First-principles data

Crystal  Symmetry  Case  Functional  Remark  eQV_zz/h of the ⁹³Nb nucleus [MHz]  Asymmetry parameter η
monoclinic HfO2  No. 14  Nb-for-Hf substitution paired with a La-for-Hf substitution, charge +1, spin 1/2, about C1 symmetry, nucleus: Nb with 7 O at 1.87 to 2.27 Å, part of the defect, 4.62 Å from the atom with the most spin  HSE06 hybrid DFT  not checked against measurements; the sign means little, as η is near 1  73.5  0.92